short-circuited Pd(111)/Pca2_1-HfO2(001)/Pd(111) heterostructure, single-domain slab with 8 cation planes, fcc palladium strained to fit it, atomically abrupt interfaces, polarization measured from the cubic fluorite structure by spin-polarized r2SCAN+rVV10 on geometries relaxed without spin (remark: the same calculation in r2SCAN+rVV10 missed its lab check; the electrode is strained by up to 5.3%; an electrode reconstructed; includes any change in the interface's bonding) -> electron barrier with polarization pointing away from the electrode minus that with it pointing toward the electrode -0.81 eV
wurtzite Al0.67Sc0.33N(0001) film sandwiched between Ti-terminated TiN(111) electrodes under short-circuit conditions, 8 cation planes thick, ordered alloy with zigzag chains of the rarer cation, rock-salt TiN strained to fit the film, abrupt single-domain model, with W in place of the metal of the electrode's first plane at its top interface, at the top electrode by PBEsol with a finer k-mesh on r2SCAN+rVV10 geometries (remark: the same calculation in r2SCAN+rVV10 missed its lab check; the electrode is strained by up to 5.6%; an electrode reconstructed; includes any change in the interface's bonding) -> electron barrier with polarization pointing away from the electrode minus that with it pointing toward the electrode -0.63 eV
short-circuited W(110)/Pca2_1-HfO2(001)/W(110) heterostructure, 8 cation monolayers, bcc tungsten epitaxially strained to the film, atomically sharp interfaces, single domain, P measured from cubic fluorite by PBEsol with a finer k-mesh on r2SCAN+rVV10 geometries (remark: the same calculation in r2SCAN+rVV10 missed its lab check; includes any change in the interface's bonding) -> electron barrier with polarization pointing away from the electrode minus that with it pointing toward the electrode -0.46 eV
short-circuited Mo(110)/Pca2_1-Hf0.5Zr0.5O2(001)/Mo(110) heterostructure, 8 cation planes thick, ordered alloy, bcc Mo strained to fit the film, abrupt single-domain model, polarization counted from cubic fluorite, with Hf in place of all the outermost cations at its top interface, at the top electrode by PBEsol with a finer k-mesh on r2SCAN+rVV10 geometries (remark: the same calculation in r2SCAN+rVV10 missed its lab check; includes any change in the interface's bonding) -> electron barrier with polarization pointing away from the electrode minus that with it pointing toward the electrode 0.00 eV
wurtzite-phase Al0.67Sc0.33N(0001) layer between two platinum (111) contacts held at the same potential, 8 cation planes thick, ordered alloy with zigzag chains of the rarer cation, fcc Pt strained to fit the film, abrupt single-domain model, with Hf in place of all the outermost cations at its top interface, at the top electrode by PBEsol with a finer k-mesh on r2SCAN+rVV10 geometries (remark: the same calculation in r2SCAN+rVV10 missed its lab check; includes any change in the interface's bonding) -> electron barrier with polarization pointing away from the electrode minus that with it pointing toward the electrode 1.35 eV
short-circuited W(110)/Pca2_1-Hf0.5Zr0.5O2(001)/W(110) heterostructure, 8 cation planes thick, ordered alloy, bcc W strained to fit the film, abrupt single-domain model, polarization counted from cubic fluorite, with Sr in place of all the outermost cations and 1 O removed for each outermost cation at its top interface, at the bottom electrode by r2SCAN+rVV10 (remark: this method missed its lab check; includes any change in the interface's bonding) -> electron barrier with polarization pointing away from the electrode minus that with it pointing toward the electrode -0.18 eV, effective interfacial screening length -0.012 angstrom
shorted metal/AlN/metal structure ((0001)-oriented wurtzite film, Ru(0001) electrodes), 8 cation planes thick, hcp Ru strained to fit the film, abrupt single-domain model, with 1 N added for each outermost cation at its top interface, at the top electrode by RPBE on r2SCAN+rVV10 geometries (remark: the same calculation in r2SCAN+rVV10 missed its lab check; includes any change in the interface's bonding) -> electron barrier with polarization pointing away from the electrode minus that with it pointing toward the electrode 0.06 eV
short-circuited SrRuO3/PbTiO3/SrRuO3 (001) capacitor with a tetragonal P4mm film and RuO2-terminated electrodes, 17 cation planes thick, ending in PbO, cubic perovskite SrRuO3 strained to fit the film, abrupt single-domain model, with Ca in place of all the outermost cations at its top interface, at the bottom electrode by spin-polarized r2SCAN+rVV10 on geometries relaxed without spin (remark: the same calculation in r2SCAN+rVV10 missed its lab check; sensitive to spin; a band edge is near the Fermi level in r2SCAN+rVV10, so carriers may spill into the film; includes any change in the interface's bonding) -> electron barrier with polarization pointing away from the electrode minus that with it pointing toward the electrode 1.08 eV
short-circuited W(110)/Pca2_1-ZrO2(001)/W(110) heterostructure, 8 cation planes thick, bcc W strained to fit the film, abrupt single-domain model, polarization counted from cubic fluorite, with 1 O removed for each outermost cation at its top interface, at the bottom electrode by spin-polarized r2SCAN+rVV10 on geometries relaxed without spin (remark: the same calculation in r2SCAN+rVV10 missed its lab check; includes any change in the interface's bonding) -> electron barrier with polarization pointing away from the electrode minus that with it pointing toward the electrode -0.53 eV
a shorted capacitor of polar (Pca21) Hf0.5Zr0.5O2 (001) between Ti-ended TiN(111) electrodes, 8 cation planes thick, ordered alloy, rock-salt TiN strained to fit the film, abrupt single-domain model, polarization counted from cubic fluorite, with Mo in place of the metal of the electrode's first plane at its top interface, at the top electrode by TASK on r2SCAN+rVV10 geometries (remark: the same calculation in r2SCAN+rVV10 missed its lab check; includes any change in the interface's bonding) -> electron barrier with polarization pointing away from the electrode minus that with it pointing toward the electrode -0.64 eV
short-circuited Mo(110)/Pca2_1-ZrO2(001)/Mo(110) heterostructure, 8 cation monolayers, bcc molybdenum epitaxially strained to the film, atomically sharp interfaces, single domain, P measured from cubic fluorite by PBEsol with a finer k-mesh on r2SCAN+rVV10 geometries (remark: the same calculation in r2SCAN+rVV10 missed its lab check; includes any change in the interface's bonding) -> electron barrier with polarization pointing away from the electrode minus that with it pointing toward the electrode 0.00 eV
short-circuited Mo(110)/Pca2_1-HfO2(001)/Mo(110) heterostructure, 8 cation planes thick, bcc Mo strained to fit the film, abrupt single-domain model, polarization counted from cubic fluorite, with 1/2 O removed and 1/2 N added for each outermost cation at its top interface, at the bottom electrode by PBEsol on r2SCAN+rVV10 geometries (remark: the same calculation in r2SCAN+rVV10 missed its lab check; includes any change in the interface's bonding) -> electron barrier with polarization pointing away from the electrode minus that with it pointing toward the electrode -0.52 eV
short-circuited Re(0001)/Pca2_1-Hf0.5Zr0.5O2(001)/Re(0001) heterostructure, t_FE = 8 cation layers, ordered cations, hcp-Re strained to the FE lattice, abrupt monodomain model, P vs. cubic fluorite by TASK on r2SCAN+rVV10 geometries (remark: the same calculation in r2SCAN+rVV10 missed its lab check; the electrode is strained by up to 5.5%; includes any change in the interface's bonding) -> electron barrier with polarization pointing away from the electrode minus that with it pointing toward the electrode -1.00 eV
short-circuited Ru(0001)/Pca2_1-ZrO2(111)/Ru(0001) heterostructure, 6 cation planes thick, hcp Ru strained to fit the film, abrupt single-domain model, polarization counted from cubic fluorite, with 1/2 O added and 1/2 H added for each outermost cation at its top interface, at the bottom electrode by r2SCAN+rVV10 (remark: this method missed its lab check; includes any change in the interface's bonding) -> electron barrier with polarization pointing away from the electrode minus that with it pointing toward the electrode -0.20 eV, effective interfacial screening length -0.024 angstrom